Calculated properties

Q: What does HSE06 give for a RbBeCl3(010) slab (space group Cmc2_1) (thickness t = 6.9 Å)?
A: The mean distance to the nearest neighbour is 2.277 Å, the distance between the film's outermost nuclei is 3.848 Å and the shortest distance between two atoms is 1.975 Å.

Task: estimate the r²SCAN+D3(BJ) result for a 2D form of HfTaS2Se2 (space group Cm) (1-layer slab).
Answer: mean distance to the nearest neighbour 2.528 Å, height between the outermost atoms 3.096 Å, lattice constant a 3.547 Å and lattice constant b 6.172 Å